Computed values

Within PBEsol, trigonal ordered Mg0.5Zn0.5Se [P3m1] is found to have a Debye temperature derived from elastic moduli of 245.6 K.